{"compound": "normal Ge-Ge bond near the interface between Ge(001) and GeO2", "system": "1.1 Å into the Ge from interface 1, total charge 0, reaction: Ge-Ge + HCl → Ge-Cl + H-Ge", "method": "HISS", "remark": "one path at one site in one model; may include a change elsewhere in the stack; not checked against measurements", "initial-state energy, E_IS, with the lone neutral site and HCl in the gas phase as the energy zero [eV]": 0.71, "apparent activation energy relative to the separated neutral site and gas-phase HCl [eV]": 2.92, "energy change from the isolated neutral site and gaseous HCl to the final state [eV]": 2.16}
{"compound": "regular near-interface Si-N bond for nitrided SiO2 on polar-face 4H-SiC", "system": "0.3 Å into the amorphous SiO2 from interface 1, the Si face, (0001), of 4H-SiC against nitrided SiO2, total charge 0, reaction: among the atoms of Si-N + HCl, a step that breaks Si-C and Cl-H and forms Si-Cl, Si-C and N-H", "method": "HISS", "remark": "one path at one site in one model; the reactants have a lower arrangement; not checked against measurements", "initial-state energy, E_IS, with the lone neutral site and HCl in the gas phase as the energy zero [eV]": 1.89}